Computed values

DFT-PBEsol predicts that a sheet of SbI3 (-1.6% biaxial strain in its plane) (remark: without LO-TO splitting) has a highest Γ-point phonon frequency of 185 cm⁻¹.